Simulation summary

r2SCAN+rVV10 gives rhombohedral Mg₁₅Ba₂Na₂ (space group R3̄m) a formation energy of -0.04 eV/atom.
r²SCAN predicts that monoclinic LiGeTaO₅ (space group C2/c) has a formation energy of -2.51 eV/atom.
HSE gives monoclinic IrCoLa₂O₆ (space group P2₁/c) a formation energy of -2.35 eV/atom.
HSE predicts that triclinic Cr₈Sc₇LaTe₈O₄₈ (space group P1̄) has a formation energy of -2.15 eV/atom.
r2SCAN+U predicts that monoclinic V₃Pb₂O₉ (space group Cc) has a formation energy of -2.17 eV/atom.
r2SCAN+rVV10 gives cubic Ba₄LiSb₃O₁₂ (space group Im3̄m) a formation energy of -2.46 eV/atom.
r2SCAN0 predicts that NaCa7(O2)8 (space group P1) has a formation energy of -1.94 eV/atom.
r²SCAN predicts that tetragonal Ni₃Np₂P₄ (space group P4̄m2) has a formation energy of -1.03 eV/atom.
r2SCAN+rVV10 gives triclinic MgGe₂O₅ (space group P1̄) a formation energy of -2.19 eV/atom.
Experimentally, NaF (Fm-3m) has a formation enthalpy of -136 kcal/mol, or -2.949 eV/atom (rock-salt). r2SCAN+rVV10 gives rock-salt NaF (space group Fm3̄m) a formation energy of -2.98 eV/atom.
r²SCAN gives cubic Ti₂In₂O₇ (space group Fd3̄m) a formation energy of -2.54 eV/atom.
r²SCAN gives monoclinic Pd₃Sb₂S₂ (space group C2/m) a formation energy of -0.36 eV/atom.
HSEsol predicts that ScInSe2 (space group R-3m) has a formation energy of -1.34 eV/atom.
revTPSS gives cubic Al₂Co (space group Fd3̄m) a formation energy of -0.43 eV/atom.
r²SCAN gives cubic Y₃CBi (space group Pm3̄m) a formation energy of -0.68 eV/atom.
r²SCAN gives orthorhombic Ti₃HSiO (space group Cmcm) a formation energy of -1.39 eV/atom.
rev-vdW-DF2 predicts that In3Te4 (space group P-3m1) has a formation energy of -0.22 eV/atom.
r²SCAN gives double perovskite Ba2YSbO6 (space group Fm-3m) a formation energy of -2.95 eV/atom.
r2SCAN+rVV10 predicts that tetragonal Cu₁₅MgLa₁₆Sb₃₂ (space group I4̄2m) has a formation energy of -0.85 eV/atom.
r²SCAN predicts that monoclinic BeNb₂Si (space group P2₁/m) has a formation energy of -0.51 eV/atom.
r2SCAN+U predicts that LiCr3O8 (space group Pnnm) has a formation energy of -1.92 eV/atom.
r²SCAN predicts that tetragonal PtSr₂N₂ (space group I4/mmm) has a formation energy of -0.76 eV/atom.
r²SCAN predicts that cubic TaZr (space group Fd3̄m) (treated as non-magnetic) has a formation energy of 0.04 eV/atom.
r²SCAN gives orthorhombic CuIrLa (space group Imma) a formation energy of -0.50 eV/atom.
r2SCAN+U predicts that orthorhombic CuB₄O₇ (space group Cmcm) has a formation energy of -2.35 eV/atom.
r2SCAN+rVV10 predicts that Hf3Se2 (space group I4/mmm) has a formation energy of -1.08 eV/atom.
Experimentally, Mo9O26 (phase not stated) has a formation enthalpy of -6585.8 kJ/mol (298 K). r2SCAN+U predicts that Mo9O26 (space group P2/c) has a formation energy of -1.92 eV/atom.
r²SCAN predicts that B20 CoGe (space group P213) (no spin) has a formation energy of -0.02 eV/atom.
r2SCANh predicts that triclinic Bi₆LuLa₁₇O₃₆ (space group P1) has a formation energy of -3.06 eV/atom.
r²SCAN gives hexagonal TcCr₇N₁₆ (space group P6̄m2) a formation energy of -0.28 eV/atom.
HSE predicts that orthorhombic ZnDyKO₃ (space group Cmcm) has a formation energy of -2.30 eV/atom.
r²SCAN predicts that tetragonal Ga₃₂Cu₄Sc₈S (space group P4/mmm) (treated as non-magnetic) has a formation energy of -0.34 eV/atom.